{"formula": "CaCu5-type Co5La", "experiment": "saturation moment per atom = 1.22 μB", "xc": "PBE", "net spin moment [μB per atom]": 1.16}
{"formula": "SnSi4C5", "sg": "No. 82", "xc": "PET-OMat-S (machine-learned potential)", "V/N [Å³/atom]": 11.5}
{"formula": "lithium yttrium tantalum oxide (Li4YTaO6)", "sg": "No. 5", "case": "+2.4% uniaxial strain along [100]", "xc": "r²SCAN", "theoretical band gap Eg [eV]": 4.55}
{"formula": "hexagonal La2O3", "sg": "P-3m1", "case": "-3% biaxial strain in the (0001) plane", "xc": "PBEsol", "me* [mₑ]": 1.19}
{"formula": "barium titanium vanadium sulfide (Ba2TiVS6)", "sg": "No. 164", "xc": "WC", "remark": "doubtful", "mean density of states in a window of roughly ±0.2 eV centred on EF [states/eV per atom]": 0.301}
{"formula": "AuCu3-type Sn3La", "case": "+0.75% uniaxial strain along [001]", "xc": "PBEsol", "remark": "doubtful", "mean density of states in a window of roughly ±0.2 eV centred on EF [states/eV per atom]": 0.593}
{"formula": "Tl2Pb2CuO6", "sg": "I4/mmm", "xc": "r²SCAN", "formation energy per atom [eV atom⁻¹]": -0.85}
{"formula": "MoWS2Se2", "sg": "No. 156", "xc": "GFN1-xTB (tight binding)", "remark": "doubtful: it relaxed to a cell whose proportions differ from the given one's by over 8%", "V/N [Å³/atom]": 18.1}
{"formula": "VAuC2O6", "sg": "No. 148", "xc": "PBE", "theoretical band gap Eg [eV]": 0.00}
{"formula": "intermetallic AgSn", "sg": "No. 156", "xc": "PBE", "remark": "doubtful: it relaxed to a cell whose proportions differ from the given one's by over 8%", "V/N [Å³/atom]": 22.9}
{"formula": "magnesium cadmium mercury telluride (Mg2CdHgTe4)", "sg": "No. 8", "case": "+1.5% biaxial strain in the (001) plane, other dimensions held", "xc": "mBJ", "theoretical band gap Eg [eV]": 1.70}
{"formula": "oP10-CrB4", "xc": "LDA", "formation energy per atom [eV atom⁻¹]": -0.35}
{"formula": "zirconium tin sulfide (ZrSn4S10)", "sg": "No. 164", "case": "-0.8% biaxial strain in the (0001) plane", "xc": "PBE+D3(BJ)", "V/N [Å³/atom]": 22.1}
{"formula": "Mo2STe3", "sg": "No. 44", "case": "-1% biaxial strain in the (010) plane", "xc": "r2SCAN+rVV10", "V/N [Å³/atom]": 23.7}
{"formula": "Sn4SSe2Te", "sg": "No. 47", "xc": "PBEsol", "formation energy per atom [eV atom⁻¹]": -0.39}
{"formula": "orthorhombic NiGe", "sg": "Pnma", "case": "+1.5% biaxial strain in the (001) plane", "xc": "PBE", "maximum first-shell bond length around nickel [Å]": 2.827, "out-of-plane strain normal to (001) [%]": -1.668}
{"formula": "magnesium zinc oxide (MgZn3O4)", "sg": "No. 8", "case": "-1.5% biaxial strain in the (100) plane", "xc": "PET-OMAD-S (machine-learned potential)", "V/N [Å³/atom]": 11.7}
{"formula": "scandium nickel tin selenide (Sc2Ni2SnSe)", "sg": "No. 160", "xc": "PBE", "remark": "doubtful: it includes the strain energy of another functional's geometry", "formation energy per atom [eV atom⁻¹]": -0.74}
{"formula": "intermetallic PdAuAg6", "sg": "No. 123", "xc": "rVV10", "mean density of states in a window of roughly ±0.2 eV centred on EF [states/eV per atom]": 0.232}
{"formula": "titanium tin carbide (Ti3SnC4)", "sg": "No. 215", "xc": "LDA", "me* [mₑ]": 0.88}
{"formula": "PTaO4", "sg": "No. 65", "xc": "MACE-MPA-0+D3(BJ) (machine-learned potential)", "V/N [Å³/atom]": 10.0}
{"formula": "intermetallic Eu2Cd6Zn11", "sg": "No. 166", "xc": "PBE+U", "V/N [Å³/atom]": 19.7}
{"formula": "PdAuPb4", "sg": "I422", "case": "-1.2% biaxial strain in the (001) plane", "xc": "EAM (force field)", "remark": "doubtful: it relaxed to a cell whose proportions differ from the given one's by over 8%", "V/N [Å³/atom]": 25.5}
{"formula": "yttrium scandium nitride (YSc4N5)", "sg": "No. 71", "case": "-3% biaxial strain in the (100) plane", "xc": "PET-MAD-S 1.6 (machine-learned potential)", "V/N [Å³/atom]": 11.4}